Calculated properties

AlSb (F-43m), (110) surface, 17.6 Å film by HSE06@PBE -> ionization potential 5.13 eV [observed: ionisation energy = 5.22 eV (single crystal, (110) face, 2e+17 carriers per cm³, 300 K, p-type, photoemission threshold)]
α-cristobalite SiO2(001) surface (P4_12_12), 8.8 Å slab by HSE06@PBE -> ionization potential 9.46 eV [observed: SiO2 (amorphous): ionisation energy = 9.4 eV]
BeSiP2 (R3m), (11-20) surface, 10.8 Å film by PBE+D3 -> ionization potential 5.12 eV
alpha-LiSiNO(100) surface, 13.1 Å slab by DFT-PBE -> ionization potential 5.96 eV
MgSnI5Br, atomically thin sheet by DFT-HSE06 (remark: doubtful) -> ionization potential 7.14 eV
Ga2Al3P2As3 (Imm2), (100) surface, 5.9 Å film by TPSS -> ionization potential 5.27 eV
strontium gallium aluminum arsenide SrGaAl2As (P3m1), (11-20) surface, 4.2 Å slab by DFT-r2SCAN -> ionization potential 4.02 eV
magnesium tin nitride MgSnN2 (P3m1), (11-20) surface, 3.5 Å slab by vdW-DF2 -> ionization potential 5.66 eV
Zn2SSe (R3m), (11-20) surface, 5.8 Å film by HSEsol -> ionization potential 6.51 eV
BaClBr(100) surface (P4/nmm), 4.9 Å slab by DFT-PBEsol -> ionization potential 7.65 eV
Ga2PAs (Pmc21), (110) surface, 10.3 Å film by PW91 -> ionization potential 5.14 eV
GaAlNP(11-20) surface (R3m), 3.5 Å slab by WC -> ionization potential 5.89 eV